First-principles data

With DFT (PBEsol), we obtain for PuGaSn in P6/mmm (superlattice period 1 + 1) a magnetization M of 1.9 Bohr magnetons per atom. With WC, we obtain for NbMoNi$_{6}$ in P$\bar{3}$m1 (superlattice period 2 + 2) a computed band gap E$_{g}$ of 0.0 eV. With hybrid DFT (HSE06), we obtain for V5Cu in P4/mmm a ΔE$_{f}$ of 0.1 eV/atom. Calculations on V$_{4}$MoWMnFe in Pm (superlattice period 2 + 2) with DFT (PBEsol) yield a magnetization M of 0.0 Bohr magnetons per atom. Calculations on Au$_{2}$Ti in Cmcm with mBEEF (remark: doubtful: it includes the strain energy of another functional's geometry) yield a ΔE$_{f}$ of -0.5 eV/atom. Calculations on WRh$_{2}$Cu in I4/mmm with DFT (r2SCAN) yield a ΔE$_{f}$ of -0.2 eV/atom. Calculations on GePoTe in P2$_{1}$/m with OFR2 (remark: doubtful: it includes the strain energy of another functional's geometry) yield a ΔE$_{f}$ of 0.1 eV/atom. With DFT-LDA, we obtain for Hf$_{2}$Ti$_{2}$Fe$_{3}$Ir in P4mm (superlattice period 2 + 2) (remark: doubtful) a ΔE$_{f}$ of -0.5 eV/atom.